Computed values

compound	space group	system	method	result
Li6Zn13O16	P-43n	-	r2SCAN	formation energy per atom -1.70 eV per atom
LaHfO₂N oxynitride perovskite	-	-	r2SCAN	K0 189 GPa
ThAsS	P4/nmm	-	r2SCAN+rVV10	magnetic moment per atom 0.00 μB/atom
RbK₇Ta₈O₂₄	Pm-3m	-	r2SCAN	mean atomic volume 12.8 A^3/atom
RuSi₂	Cmce	(101) face	r2SCAN	surface energy 1.67 J m-2
TlLaSe₂	R-3m	(0001) face	r2SCAN+rVV10	ionization potential (IP) 4.62 eV
Na₃GaP₂	Ibam	-	r2SCAN+rVV10	K0 27 GPa
Co₂Pt₃O₈	P4₃32	-	r2SCAN+U	mean atomic volume 11.8 A^3/atom
Fe₅Co₅Al₆Si₄	I-4	-	r2SCAN	formation energy per atom -0.41 eV per atom
NiAs-type MnBi	-	-	r2SCAN	K0 49 GPa
Cu3Au-type Ni₃Pt	-	-	PBEsol	ρph(300 K) along the most conductive axis 3.70 micro-ohm cm; mean current spin polarization ⟨P⟩ (e-ph scattering only) 67 %; magnitude of the mean spin polarization P of the phonon-limited conductivity 67 %; largest phonon-limited transport spin polarisation along any direction 67 %
K₃Bi₂V₃O₁₂	C2/c	-	DD-r2SCANH with spin-orbit coupling	calculated band gap 4.87 eV
GaVO4	Pa-3	-	HSE06	calculated direct band gap 5.35 eV
ZnMoN₂	P6₃mc	-	HSE06	HSE06 Fermi surface complexity factor for electrons 4.5; effective mass m* of electrons along the axis of smallest mass from the HSE06 hybrid functional 0.33 m_e; largest principal electron effective mass (HSE06) 0.92 m_e; smallest HSE06 direct gap between the first and second conduction bands near the band edge 1.04 eV; assured electron complexity factor (HSE06) 4.5; assured electron DOS mass mde calculated with the HSE06 hybrid functional 1.58 m_e
Hg₂SiP₂S	I-4m2	-	r2SCAN	ρ 6.39 g/cm³; signed distance to the hull of all other phases (positive above) 167 meV per atom; E_coh 2.62 eV per atom
Bi₂Hg₄TaF₁₂	P1	-	r2SCAN	shear modulus μ 6 GPa; elastic modulus 17 GPa
ScSbO₃	R-3	-	r2SCAN+rVV10	K0 40 GPa
HfNb2Sn	P42/mmc	(112) surface	PBEsol	surface energy 1.76 J m-2
As₄Te₃S₃	P1	-	r2SCAN+rVV10	shear modulus μ 12 GPa; elastic modulus 29 GPa
SrLaTiN₃	P4/nmm	-	HSE06	calculated band gap 1.44 eV
Be12GeB6	P1	-	r2SCAN	transparency bandwidth above the lowest plasmon energy 0.00 eV; width of the spectral range with hyperbolic behavior 0.00 eV; chroma 54; lightness index L* 55; a* (CIE 1976 L*a*b*) 53; b* 11
Ag₂NiO₃	Cm	-	r2SCAN	ρ 7.47 g/cm³; signed distance to the hull of all other phases (positive above) 95 meV per atom; E_coh 3.63 eV per atom
Ta₅W₄B₂	Cmmm	-	the bands' velocities (r2SCAN, with PBEsol's spin-orbit correction)	unscreened plasma frequency (r2SCAN, spin-orbit corrected where applicable) 5.00 eV
KInHf₂N₄	R-3m	temperature: 300	Boltzmann equation in the hybrid HSE06	direction-averaged lattice thermal conductivity κ_lat at 300 K from the HSE06 phonon BTE 11.56 W/m-K; κL along the lowest-κL direction (HSE06, 300 K) 3.87 W/m-K; ratio of the largest to the smallest principal lattice thermal conductivity at 300 K calculated with the HSE06 hybrid functional 4; HSE06 average phonon linewidth-to-frequency ratio at 300 K 1.8 %; coherence fraction κC/κL at 300 K (HSE06, BTE) 2.87 %